## W3Re (space group P2/m, no. 10)
PBEsol results
average bond length from Re to its 8 closest atoms: 2.717 Å